Simulation summary

hydrogen-terminated Si(001)-2×1 surface, reaction AsH3(g) + H* → AsH2* + H2(g) (exchange with a surface group; the two bonds swap partners) at a surface Ge atom next to Si, A = 2.36 nm² per surface cell by RPBE//r2SCAN+rVV10 (remark: not checked against measurements) -> adsorption energy before reaction (negative if bound) 0.17 eV, reaction energy (from the separated reactants to the separated products) -0.27 eV, reaction energy (from the separated reactants to the adsorbed products, before desorption) -0.26 eV, desorption energy of the gaseous product -0.01 eV